Computed values

one Ni atom on free-standing monolayer h-BN with a four-atom hole (one N and its three neighbours) whose 6 rim atoms are replaced by O; r2SCAN+rVV10 (remark: this method missed its lab check); E_ads at the most favorable site, referenced to the isolated atom, positive for binding: 0.71 eV; saddle-point energy for passing through, measured from the free-atom limit: -0.18 eV; adsorption energy at the most stable site relative to bulk Ni, negative if more stable than the bulk: 4.14 eV; formation energy of the pass-through transition state, referenced to bulk Ni: 4.67 eV; energy of the most strongly bound site measured from the adatom state on the pristine sheet: -0.05 eV; energy relative to an adatom on the pristine sheet at the transition state for passing through: 0.48 eV
one Ru atom on free-standing single-layer trigonal-prismatic (1H) MoS₂ with one top-face S vacancy, at 4% biaxial tensile strain; rev-vdW-DF2 on r2SCAN+rVV10 geometries (remark: the same calculation in r2SCAN+rVV10 missed its lab check); E_ads at the most favorable site, referenced to the isolated atom, positive for binding: 5.29 eV; saddle-point energy for passing through, measured from the free-atom limit: -3.03 eV; energy of the most strongly bound site measured from the adatom state on the pristine sheet: -1.88 eV; energy relative to an adatom on the pristine sheet at the transition state for passing through: 0.37 eV
single Al atom on freestanding 1T-HfS₂ monolayer with one S vacancy in the top S layer; rev-vdW-DF2 on r2SCAN+rVV10 geometries (remark: the same calculation in r2SCAN+rVV10 missed its lab check); E_ads at the most favorable site, referenced to the isolated atom, positive for binding: 2.51 eV; saddle-point energy for passing through, measured from the free-atom limit: -0.44 eV; energy of the most strongly bound site measured from the adatom state on the pristine sheet: -0.03 eV; energy relative to an adatom on the pristine sheet at the transition state for passing through: 2.03 eV
one Hf atom on defect-free freestanding single-layer GaSe; rev-vdW-DF2 on r2SCAN+rVV10 geometries (remark: the same calculation in r2SCAN+rVV10 missed its lab check; a lower state that displaces an atom of the sheet isn't counted); E_ads at the most favorable site, referenced to the isolated atom, positive for binding: 3.78 eV
single Al atom on freestanding 1H-phase WSe₂ monolayer with two Se vacancies on opposite faces at nearest sites; r2SCAN+rVV10 (remark: this method missed its lab check); E_ads at the most favorable site, referenced to the isolated atom, positive for binding: 2.29 eV; saddle-point energy for passing through, measured from the free-atom limit: -0.36 eV; adsorption energy at the most stable site relative to bulk Al, negative if more stable than the bulk: 1.44 eV; formation energy of the pass-through transition state, referenced to bulk Al: 3.38 eV; energy of the most strongly bound site measured from the adatom state on the pristine sheet: -1.34 eV; energy relative to an adatom on the pristine sheet at the transition state for passing through: 0.59 eV
iridium in Fm3̄m, H_i-O_Ir defect pair (O off-center), 108-site supercell, H–O distance 2.06 Å, no shared host neighbors, H coordinated by 3 Ir and O by 3 Ir; RPBE on rescaled r2SCAN geometries (remark: not checked against measurements; may include binding to the vacancy beside O); pair binding energy (positive when binding is favorable): 0.848 eV
single Ti atom on suspended h-BN monolayer with a tetravacancy centred on one N whose 6 edge atoms are substituted by O; rev-vdW-DF2 on r2SCAN+rVV10 geometries (remark: the same calculation in r2SCAN+rVV10 missed its lab check); E_ads at the most favorable site, referenced to the isolated atom, positive for binding: 1.29 eV; saddle-point energy for passing through, measured from the free-atom limit: -1.20 eV; energy of the most strongly bound site measured from the adatom state on the pristine sheet: -0.38 eV; energy relative to an adatom on the pristine sheet at the transition state for passing through: -0.28 eV
Au single atom on defective free-standing 1H-WSe₂ monolayer with a four-atom vacancy (1 W + 3 neighbouring Se) cut from the upper side; rev-vdW-DF2 on r2SCAN+rVV10 geometries (remark: the same calculation in r2SCAN+rVV10 missed its lab check); E_ads at the most favorable site, referenced to the isolated atom, positive for binding: 3.21 eV; saddle-point energy for passing through, measured from the free-atom limit: -2.89 eV; energy of the most strongly bound site measured from the adatom state on the pristine sheet: -2.35 eV; energy relative to an adatom on the pristine sheet at the transition state for passing through: -2.03 eV
copper in Fm3̄m, interstitial-interstitial C–N complex, supercell with 108 lattice sites; RPBE on rescaled r2SCAN geometries (remark: not checked against measurements); E_bind for the most energetically favourable geometry found (positive if bound): 0.130 eV
one Cd atom on suspended single-layer 1H-TaS₂ containing one Ta vacancy; RPBE on rev-vdW-DF2 geometries (remark: the same calculation in r2SCAN+rVV10 missed its lab check); E_ads at the most favorable site, referenced to the isolated atom, positive for binding: 1.84 eV; energy of the most strongly bound site measured from the adatom state on the pristine sheet: -1.83 eV
one Li atom on free-standing monolayer 1H-WSe2 with a vacancy of one W and all its six Se neighbours; HSE06+rVV10 on r2SCAN+rVV10 geometries (remark: the same calculation in r2SCAN+rVV10 missed its lab check; the empty opening is metastable); E_ads at the most favorable site, referenced to the isolated atom, positive for binding: 3.34 eV; saddle-point energy for passing through, measured from the free-atom limit: -3.25 eV; energy of the most strongly bound site measured from the adatom state on the pristine sheet: -2.16 eV; energy relative to an adatom on the pristine sheet at the transition state for passing through: -2.07 eV
Pt/h-BN free-standing monolayer with a pentagon-heptagon grain boundary, tilt angle 21.8°, homoelemental N-N bonds (one Pt atom); HSE06+rVV10 on r2SCAN+rVV10 geometries (remark: the same calculation in r2SCAN+rVV10 missed its lab check); E_ads at the most favorable site, referenced to the isolated atom, positive for binding: 1.65 eV; saddle-point energy for passing through, measured from the free-atom limit: 0.68 eV; energy of the most strongly bound site measured from the adatom state on the pristine sheet: -0.10 eV; energy relative to an adatom on the pristine sheet at the transition state for passing through: 2.23 eV
single Sr atom on free-standing graphene with a six-atom vacancy (one ring removed) whose 6 edge atoms are each terminated by one H; RPBE on r2SCAN+rVV10 geometries (remark: the same calculation in r2SCAN+rVV10 missed its lab check); E_ads at the most favorable site, referenced to the isolated atom, positive for binding: 0.47 eV; saddle-point energy for passing through, measured from the free-atom limit: 1.15 eV; energy of the most strongly bound site measured from the adatom state on the pristine sheet: -0.11 eV; energy relative to an adatom on the pristine sheet at the transition state for passing through: 1.51 eV
one Sc atom on free-standing pristine monolayer 1T-PtSe2; HSE06+rVV10 on r2SCAN+rVV10 geometries (remark: the same calculation in r2SCAN+rVV10 missed its lab check); E_ads at the most favorable site, referenced to the isolated atom, positive for binding: 5.46 eV
one W atom on free-standing monolayer h-BN with a 21.8° tilt boundary of pentagons and heptagons, with B-B bonds; r2SCAN+rVV10 (remark: this method missed its lab check); E_ads at the most favorable site, referenced to the isolated atom, positive for binding: 0.96 eV; saddle-point energy for passing through, measured from the free-atom limit: 0.68 eV; adsorption energy at the most stable site relative to bulk W, negative if more stable than the bulk: 7.40 eV; formation energy of the pass-through transition state, referenced to bulk W: 9.04 eV; energy of the most strongly bound site measured from the adatom state on the pristine sheet: -0.62 eV; energy relative to an adatom on the pristine sheet at the transition state for passing through: 1.03 eV
Cu single atom on defective free-standing 1H-WS₂ monolayer with a four-atom vacancy (1 W + 3 neighbouring S) cut from the upper side; rev-vdW-DF2 on r2SCAN+rVV10 geometries (remark: the same calculation in r2SCAN+rVV10 missed its lab check); E_ads at the most favorable site, referenced to the isolated atom, positive for binding: 3.55 eV; saddle-point energy for passing through, measured from the free-atom limit: -3.52 eV; energy of the most strongly bound site measured from the adatom state on the pristine sheet: -2.44 eV; energy relative to an adatom on the pristine sheet at the transition state for passing through: -2.41 eV
rhodium in Fm3̄m, Al_Rh-O_i pair, 108-site cell, d_pair = 3.22 Å, 2 host neighbors in common, CN(O–Rh) = 4; PBEsol on rescaled r2SCAN geometries (remark: not checked against measurements; the interaction reaches far, so further shells and periodic images may matter); pair binding energy (positive when binding is favorable): -0.036 eV
Hf adatom on a free-standing 1H-TaS₂ monolayer containing a single top-layer S vacancy; RPBE on rev-vdW-DF2 geometries (remark: the same calculation in r2SCAN+rVV10 missed its lab check); E_ads at the most favorable site, referenced to the isolated atom, positive for binding: 5.87 eV; saddle-point energy for passing through, measured from the free-atom limit: -3.74 eV; energy of the most strongly bound site measured from the adatom state on the pristine sheet: 0.42 eV; energy relative to an adatom on the pristine sheet at the transition state for passing through: 2.55 eV
one Pt atom on suspended single-layer 1H-MoS₂ containing one Mo vacancy; HSE06+rVV10 on r2SCAN+rVV10 geometries (remark: the same calculation in r2SCAN+rVV10 missed its lab check); E_ads at the most favorable site, referenced to the isolated atom, positive for binding: 9.00 eV; saddle-point energy for passing through, measured from the free-atom limit: -7.97 eV; energy of the most strongly bound site measured from the adatom state on the pristine sheet: -6.11 eV; energy relative to an adatom on the pristine sheet at the transition state for passing through: -5.09 eV
single K atom on freestanding 1H-phase MoSe₂ monolayer with two Se vacancies on opposite faces at nearest sites; RPBE on r2SCAN+rVV10 geometries (remark: the same calculation in r2SCAN+rVV10 missed its lab check); E_ads at the most favorable site, referenced to the isolated atom, positive for binding: 1.92 eV; energy of the most strongly bound site measured from the adatom state on the pristine sheet: -1.06 eV
Pb adatom on a free-standing 1H-NbS₂ monolayer containing a single top-layer S vacancy; r2SCAN+rVV10 on rev-vdW-DF2 geometries (remark: this method missed its lab check; noisy, as this method makes the sheet falsely magnetic); E_ads at the most favorable site, referenced to the isolated atom, positive for binding: 3.59 eV; saddle-point energy for passing through, measured from the free-atom limit: 1.95 eV; energy of the most strongly bound site measured from the adatom state on the pristine sheet: 0.11 eV; energy relative to an adatom on the pristine sheet at the transition state for passing through: 5.65 eV
one Sc atom on free-standing graphene with a 21.8° tilt boundary of pentagons and heptagons; RPBE on r2SCAN+rVV10 geometries (remark: the same calculation in r2SCAN+rVV10 missed its lab check); E_ads at the most favorable site, referenced to the isolated atom, positive for binding: 1.95 eV; saddle-point energy for passing through, measured from the free-atom limit: 3.48 eV; energy of the most strongly bound site measured from the adatom state on the pristine sheet: -1.09 eV; energy relative to an adatom on the pristine sheet at the transition state for passing through: 4.34 eV
copper dialuminide in I4/mcm, pair of oxygen interstitials, 96-site supercell of the θ phase, d(O–O) = 2.59 Å, 2 host atoms adjacent to both, CN(O–Al) = 4 for each O; r2SCAN (remark: not checked against measurements); pair binding energy (positive when binding is favorable): 0.378 eV
one Sc atom on free-standing monolayer 1H-WS2 with one S vacancy in the upper face; RPBE on r2SCAN+rVV10 geometries (remark: the same calculation in r2SCAN+rVV10 missed its lab check); E_ads at the most favorable site, referenced to the isolated atom, positive for binding: 4.03 eV; saddle-point energy for passing through, measured from the free-atom limit: 2.56 eV; energy of the most strongly bound site measured from the adatom state on the pristine sheet: -2.85 eV; energy relative to an adatom on the pristine sheet at the transition state for passing through: 3.74 eV
one Au atom on free-standing monolayer h-BN with a single B vacancy, at 2% biaxial tension; HSE06+rVV10 on r2SCAN+rVV10 geometries (remark: the same calculation in r2SCAN+rVV10 missed its lab check); E_ads at the most favorable site, referenced to the isolated atom, positive for binding: 3.92 eV; saddle-point energy for passing through, measured from the free-atom limit: -3.18 eV; energy of the most strongly bound site measured from the adatom state on the pristine sheet: -3.56 eV; energy relative to an adatom on the pristine sheet at the transition state for passing through: -2.82 eV
Y/h-BN free-standing monolayer with a pentagon-heptagon grain boundary, tilt angle 21.8°, homoelemental B-B bonds (one Y atom); r2SCAN+rVV10 (remark: this method missed its lab check); E_ads at the most favorable site, referenced to the isolated atom, positive for binding: 1.92 eV; saddle-point energy for passing through, measured from the free-atom limit: 2.52 eV; adsorption energy at the most stable site relative to bulk Y, negative if more stable than the bulk: 2.41 eV; formation energy of the pass-through transition state, referenced to bulk Y: 6.86 eV; energy of the most strongly bound site measured from the adatom state on the pristine sheet: -1.31 eV; energy relative to an adatom on the pristine sheet at the transition state for passing through: 3.14 eV
one Ag atom on a free-standing pristine TiS₂ monolayer with the octahedral 1T structure; r2SCAN+rVV10 (remark: this method missed its lab check); E_ads at the most favorable site, referenced to the isolated atom, positive for binding: 2.16 eV; saddle-point energy for passing through, measured from the free-atom limit: 0.71 eV; adsorption energy at the most stable site relative to bulk Ag, negative if more stable than the bulk: 1.01 eV; formation energy of the pass-through transition state, referenced to bulk Ag: 3.87 eV
one Sb atom on defect-free freestanding single-layer GaSe; rev-vdW-DF2 on r2SCAN+rVV10 geometries (remark: the same calculation in r2SCAN+rVV10 missed its lab check); E_ads at the most favorable site, referenced to the isolated atom, positive for binding: 0.25 eV; saddle-point energy for passing through, measured from the free-atom limit: 0.54 eV
one Ag atom on defect-free freestanding single-layer 1H-MoSe₂; rev-vdW-DF2 on r2SCAN+rVV10 geometries (remark: the same calculation in r2SCAN+rVV10 missed its lab check); E_ads at the most favorable site, referenced to the isolated atom, positive for binding: 0.69 eV; saddle-point energy for passing through, measured from the free-atom limit: 3.48 eV
single Bi atom on freestanding 1T-TiS₂ monolayer with one S vacancy in the top S layer; rev-vdW-DF2 on r2SCAN+rVV10 geometries (remark: the same calculation in r2SCAN+rVV10 missed its lab check); E_ads at the most favorable site, referenced to the isolated atom, positive for binding: 2.53 eV; saddle-point energy for passing through, measured from the free-atom limit: 0.55 eV; energy of the most strongly bound site measured from the adatom state on the pristine sheet: -0.78 eV; energy relative to an adatom on the pristine sheet at the transition state for passing through: 2.30 eV
one Ta atom on a free-standing pristine ZrS₂ monolayer with the octahedral 1T structure; RPBE on r2SCAN+rVV10 geometries (remark: the same calculation in r2SCAN+rVV10 missed its lab check; may not be converged); E_ads at the most favorable site, referenced to the isolated atom, positive for binding: 5.33 eV; saddle-point energy for passing through, measured from the free-atom limit: -3.65 eV
one V atom on free-standing monolayer h-BN with a single B vacancy; RPBE on r2SCAN+rVV10 geometries (remark: the same calculation in r2SCAN+rVV10 missed its lab check); E_ads at the most favorable site, referenced to the isolated atom, positive for binding: 10.01 eV; saddle-point energy for passing through, measured from the free-atom limit: -8.76 eV; energy of the most strongly bound site measured from the adatom state on the pristine sheet: -9.73 eV; energy relative to an adatom on the pristine sheet at the transition state for passing through: -8.48 eV